formula; symmetry; case; method; remark; result
Au4LaCa3; Im-3m, #229; neutral Au-site vacancy, 32-atom supercell, elemental reference states; WC; doubtful: it includes the strain energy of another functional's geometry; formation energy E_f 1.7 eV
Rh5Sr2Ge4; Fmmm, #69; Ge-site Al, 1 out of 12; PET-OMat-S (machine-learned potential); -; ΔE_sub -0.2 eV
RuMo2NbN4; P3m1, #156; neutral Ru-site vacancy, 32-atom host supercell; r²SCAN; -; "average outward breathing displacement of the defect's nearest neighbours 0.027 Å; maximum host-atom displacement 0.180 Å"
TiHfSSe3; Pm, #6; 2D sheet, 1-layer; HSE06+D3(BJ); doubtful: this k-mesh is coarse for a metal; electron affinity χ 5.2 eV
(010)-oriented YSr2SbO6 surface; P2_1/c, #14; film thickness 5.9 Å; HISS+SOC; -; electron affinity χ 1.9 eV
RuNb3; P4/mmm, #123; neutral Nb-site vacancy (next to 4 Nb and 4 Ru), 32-atom host supercell; r²SCAN; -; electronic DOS in a window of about ±0.4 eV centered on the Fermi energy 0.717 states/eV per atom
AlFeRuTa; F-43m, #216; -; DD-r2SCANH; -; "computed width of the largest electronic gap close to EF 0.723 eV; computed energy of the lowest unoccupied state relative to the highest occupied state 0.723 eV"
Hf6GeAs2; P31m, #157; Hf-site Nb (12-fold site), 1 out of 18; r²SCAN; -; electronic DOS in a window of about ±0.4 eV centered on the Fermi energy 0.493 states/eV per atom
CoIrAl6; Cm; -; PET-OMat-S (machine-learned potential); -; volume 15 Å3/atom
Pt2IrY3Mg3; P31m, #157; neutral interstitial N atom, 27-atom supercell, elemental reference states; r²SCAN; -; formation energy E_f -1.4 eV
Zr3HfO; Pm-3m, #221; -; r²SCAN; -; "isotropic Poisson ratio (VRH) 0.268; polycrystalline longitudinal elastic wave velocity vl 5.309 km s⁻¹; vt (polycrystal) 2.990 km s⁻¹; Debye temperature from elastic wave velocities 373.4 K"
(11-20)-oriented TaLa2LiO6 surface; R-3, #148; film thickness 5.7 Å; r²SCAN; doubtful: it includes the strain energy of another functional's geometry; surface energy 1.1 J/m2
Ag5Lu; C2/m, #12; -; r²SCAN; -; mean interatomic distance between silver and its 12 nearest neighbouring atoms 2.973 Å
Fe5B2; Cmmm; (100) surface, 4.3 Å film; HSE06; doubtful: it includes the strain energy of another functional's geometry; surface energy 2.6 J/m2
(010)-oriented Al3AgTi2 surface; Cmmm, #65; film thickness 6.2 Å; PBEsol+DMFT; -; "largest long-lived d-shell local moment in the paramagnetic state 0.562 Bohr magnetons; largest unscreened (instantaneous) d-shell local moment 1.770 Bohr magnetons; mass enhancement factor 1.439"
SnSrBaGeN4; I-4, #82; -; HSE06; -; "harmonic mean of the directional hole effective masses 1.010 m_e; formation energy referenced to the I-4 phases of BaSrSn2N4 and BaSrGe2N4 17.11 meV/atom"